First-principles data

OH-terminated amorphous SiO₂ (4.1 OH nm⁻²), bis(ethylcyclopentadienyl)ruthenium adsorbed on a full inhibitor layer of trimethoxy(propyl)silane (bound by Si(nPr)(OMe)3 + H* → SiC5H13O2* + CH4O; 2.8 per nm²), in-plane cell area 1.45 nm²; transition-state theory on HSE06-D3(BJ)//r2SCAN+rVV10 (remark: not checked against measurements; one patch of a glass that a learned potential made; the slab has a lower form; with estimated vibrations); Arrhenius activation energy of molecular desorption at 250 °C: 0.54 eV; log10 of the rate constant for non-dissociative desorption in s⁻¹ at 150 °C: 11.8; log10 of the rate constant for non-dissociative desorption in s⁻¹ at 250 °C: 13.0